First-principles data

Formula	Symmetry	System	Functional	Enthalpy of formation [eV per atom]
Rh3In2S2 shandite	-	-	DFT (r2SCAN)	-0.6
SrRu1.5Sb0.5O6	P-31m	random alloy	DFT (r2SCAN)	-1.8